NaAuO2 (Cmcm) by optB86b-vdW -> calculated smallest direct gap 1.450 eV
Ba3Y2MoO9 (No. 164) by evGW0@r2SCAN -> calculated smallest direct gap 4.054 eV
ordered Mg0.5Zn0.5MoO4 (No. 3), [010], [001] shear strain component = +0.75% by GGA-PBEsol -> calculated smallest direct gap 2.396 eV
Kr (No. 225), under biaxial strain of +3% in the (111) plane by DD-RSH-CAM -> calculated smallest direct gap 12.59 eV; vs observed: unstrained Kr (solid, Fm-3m): band gap = 11.6 eV (single crystal)
Mg8SeTe7 (Fmm2), +1.5% biaxial strain in the (100) plane, other dimensions held by HSE -> calculated smallest direct gap 2.970 eV, hole mass (harmonic mean over directions) 0.713 m_e, energy relative to the unstrained cell 3.884 meV/atom, mean in-plane stress, positive in tension 1.257 GPa
SrPbMgH6 (No. 156), [0001], [1-100] shear strain component = +3.6% by WC -> calculated smallest direct gap 1.964 eV
Pb2CdSnS4 (No. 160) by r2SCANh -> calculated smallest direct gap 1.043 eV
Cd2Hg2S3Se (Pm), -0.75% biaxial strain in the (010) plane by HSE -> calculated smallest direct gap 0.968 eV, energy relative to the unstrained cell 0.920 meV/atom, mean in-plane stress, positive in tension -0.663 GPa
Rb2MgIBr3 (No. 71), pressure: 1.5 GPa by HSE -> calculated smallest direct gap 4.919 eV
ordered Cs0.5Na0.5O4Br0.5Cl0.5 (No. 160) by HSE -> calculated smallest direct gap 5.703 eV, median energy of the optical transitions 13.66 eV
C2N2S3 (No. 62), pressure: 6 GPa by evGW0@r2SCAN -> calculated smallest direct gap 4.521 eV
CH3N3O2Se (P-1), at 2 GPa by r2SCAN+D4 -> calculated smallest direct gap 3.929 eV
ordered NaLiMg0.5Zn0.5Te2 (No. 8) by r2SCAN+rVV10 -> calculated smallest direct gap 1.668 eV
NaAlSe2 (I-42d), +1.6% uniaxial strain along [110], other dimensions held by HSE -> calculated smallest direct gap 3.621 eV, hole mass (harmonic mean over directions) 0.624 m_e, energy relative to the unstrained cell 1.103 meV/atom, uniaxial stress, positive in tension 0.828 GPa
C22H24Se4 (P-1) by DD-r2SCANH -> calculated smallest direct gap 3.385 eV
C6H3I2NO3 (P-1) by evGW0@r2SCAN -> calculated smallest direct gap 4.824 eV